DFT results

orthorhombic TaGe (#71) / r2SCAN / average volume of tantalum atoms by Bader partitioning: 16.4 Å³ / average volume of germanium atoms by Bader partitioning: 18.3 Å³